Simulation summary

crystal & case & method & Fe 3d share of the extra electron's orbital in the relaxed anion [%] & Fe 4s share of the extra electron's orbital in the relaxed anion [%] & root-mean-square radius of the extra electron's orbital in the relaxed anion [Å] \\
\hline
gaseous Fe(allyl) & name: (allyl)iron & ωB97M-V//ωB97X-D3(BJ) & 74 & 22 & 1.3 \\